rev-vdW-DF2//r²SCAN+rVV10 gives the reaction HF(g) → HF(surface, split or whole) on initially bare monoclinic HfO2(-111), after adsorbing 5.3 HF per nm² (1.31 nm² cell) (remark: not checked against measurements; a rebuilt layer, which a real surface needn't reach) a mean reaction energy between zero coverage and this coverage of -1.72 eV and a mean ΔE_rxn from 3.1 nm⁻² up to this coverage of -1.56 eV. r²SCAN+rVV10 predicts that the reaction 1/2 H2(g) → H(surface) on initially clean Pt(111) after adsorption of 30.0 H atoms per nm² (simulation cell with a 0.80 nm² cross-section parallel to the surface) (remark: this method missed its lab check; a rebuilt layer, which a real surface needn't reach; r2SCAN+rVV10's magnetism here may be an artefact) has a mean reaction energy between zero coverage and this coverage of -0.27 eV and a mean ΔE_rxn from 22.5 nm⁻² up to this coverage of 0.04 eV. rev-vdW-DF2//r²SCAN+rVV10 gives the reaction H2S(g) → S(surface) + H2(g) on initially bare Al(110), after adsorbing 17.8 S per nm² (0.90 nm² cell) (remark: r2SCAN+rVV10 missed its lab check; a rebuilt layer, which a real surface needn't reach) a mean reaction energy between zero coverage and this coverage of -1.79 eV. rev-vdW-DF2//r²SCAN+rVV10 gives the reaction HCl(g) → Cl(surface) + 1/2 H2(g) on initially bare NiSi(010), in the setting Pnma, whose b is the shortest axis, after adsorbing 14.2 Cl per nm² (1.13 nm² cell) (remark: not checked against measurements; a rebuilt layer, which a real surface needn't reach; the starting surface has a lower form) a mean reaction energy between zero coverage and this coverage of -0.81 eV. rev-vdW-DF2//r²SCAN+rVV10 gives the reaction O(surface) + F2(g) → 2 F(surface) + 1/2 O2(g) on initially clean a-Al2O3 after O → 2 F exchange at 2.7 O sites per nm² (simulation cell with a 1.11 nm² cross-section parallel to the surface) (remark: not checked against measurements; a rebuilt layer, which a real surface needn't reach; one patch of a glass that a learned potential made; the slab may be too thin) a mean reaction energy between zero coverage and this coverage of -5.36 eV. rev-vdW-DF2//r²SCAN+rVV10 gives the reaction OH(surface) + HCl(g) → Cl(surface) + H2O(g) on hydroxylated bixbyite In2O3(111) [3.4 bridging OH nm⁻², 1.1 OH nm⁻² → Cl] (simulation cell with a 1.78 nm² cross-section parallel to the surface) (remark: not checked against measurements) a mean reaction energy between zero coverage and this coverage of -0.94 eV and a mean ΔE_rxn from 0.6 nm⁻² up to this coverage of -0.93 eV. rev-vdW-DF2//r²SCAN+rVV10 predicts that the reaction N(surface) + 3 HF(g) → 3 F(surface) + NH3(g) on (0001) face of β-Si3N4, starting from 6.0 F nm⁻² and 6.0 NH nm⁻², following replacement of 2.7 N nm⁻² at a ratio of 3 F per N (simulation cell with a 1.50 nm² cross-section parallel to the surface) (remark: not checked against measurements; a rebuilt layer, which a real surface needn't reach; this coverage is unstable against its neighbours, or a lower structure was missed) has a mean reaction energy between zero coverage and this coverage of -2.04 eV and a mean ΔE_rxn from 2.0 nm⁻² up to this coverage of -1.26 eV. r²SCAN+rVV10 gives the reaction 1/2 O2(g) → O(surface) on bare 2×1-reconstructed diamond(100), dimers symmetric, following oxygen adsorption to 15.8 × 10¹⁴ cm⁻² (simulation cell with a 1.01 nm² cross-section parallel to the surface) (remark: this method missed its lab check on metals; a rebuilt layer, which a real surface needn't reach; r2SCAN+rVV10's magnetism here may be an artefact) a mean reaction energy between zero coverage and this coverage of -3.01 eV and a mean ΔE_rxn from 7.9 nm⁻² up to this coverage of -3.16 eV.